DFT results

At the r²SCAN level, Ni5RuZn6 (Cmmm, orthorhombic) shows an average net Bader charge per Ni atom of -0.21 e, an average net Bader charge per Ru atom of -0.49 e and an average net Bader charge per Zn atom of 0.25 e.